First-principles data

Task: estimate the revTPSS result for MnVInB2 (space group C2/m, No. 12) (remark: doubtful: it includes the strain energy of another functional's geometry).
Answer: E_mix (ref. Mn2InB2 and V2InB2, both Cmmm) 17.87 meV atom⁻¹